DFT results

Calculations on Hf2SbZr(131) (space group Cmcm) with DFT (r2SCAN) yield a workfunction of 4.11 eV.

With DFT (r2SCAN), we obtain for Al5Hf2Zn(041) (space group Pbam) a workfunction of 4.50 eV.

With DFT (r2SCAN), we obtain for Si6Y5(131) (space group Cmmm) a workfunction of 3.68 eV.

Calculations on N2Zr5(11-1) (space group C2/c) with DFT (PBEsol) yield a workfunction of 3.23 eV.